Simulation summary

[LDA (VWN)] ordered LiI0.5Br0.5 (No. 122): calculated band gap = 4.09 eV
[r2SCAN] Sc6N3S2O (No. 12): lattice constant a = 5.760 Å, lattice constant b = 9.955 Å, lattice constant c = 5.896 Å, density = 4.066 g/cm³, mean distance to the nearest neighbour = 2.282 Å, β of the conventional cell = 108.8 °
[HSE06] Zr2WN3 (zirconium tungsten nitride) (No. 164): density of states within about 0.2 eV of the Fermi level = 0.387 states/eV per atom
[WC] Y2AgC (yttrium silver carbide) (No. 166) (remark: doubtful: it includes the strain energy of another functional's geometry): formation energy = -0.30 eV/atom
[HSE06] Pt-Ag compound Pt7Ag (No. 225) (remark: without LO-TO splitting): highest zone-center phonon frequency = 216 cm-1
[PBEsol] ordered Mg0.25Hg0.25Zn0.25Cd0.25Te (No. 8): lowest optical phonon at the zone centre (negative if imaginary) = 23.96 cm⁻¹
[PBEsol] Ge2Sn2S3Se (Pm): volume = 22.1 Å³/atom
[PBEsol] TaNbW2 (P2/m) (remark: without LO-TO splitting): highest zone-center phonon frequency = 248 cm-1
[rev-vdW-DF2] Nb-W compound Nb2W (No. 139): calculated band gap = 0.00 eV
[PET-OMat-S (machine-learned potential)] AlGa2AsSb2 (No. 156): formation energy = -0.18 eV/atom
[PBEsol] RhNiSb (P4/nmm): formation energy = -0.30 eV/atom
[HSE06] RhBiSe (rhodium bismuth selenide) (No. 198), pressure: 10 GPa: volume = 19.4 Å³/atom